DFT results

amorphous SiO2 with 4.1 OH per nm², surface O atom (bonded to Si, and to Hf of the adsorbate; 0.6 Å below the adsorbate-free surface's top heavy atom; one of 2 alike) beside the adsorbed product of the step O-H* + O-Hf(NEt2)3* → (O)2Hf(NEt2)2* + HNEt2 (earlier: Hf(NEt2)4 binds at O-H and loses NEt2 as HNEt2), coverage 0.69 per nm²
functional: r2SCAN ΔSCF on r2SCAN+rVV10 geometries
remark: its lab check passed, but had no case like this; one small patch, and a learned potential made the glass; the surface is metastable, as it has a lower form; the product may have lower forms
EB(O 1s) (adsorbate-free surface E_vac = 0, calibrated to one experimental line): 536.48 eV
O 1s core-level shift with respect to the substrate line: -1.72 eV
O 1s BE shift from the substrate line (initial-state part only): -1.18 eV
O 1s final-state shift vs. the substrate line: -0.54 eV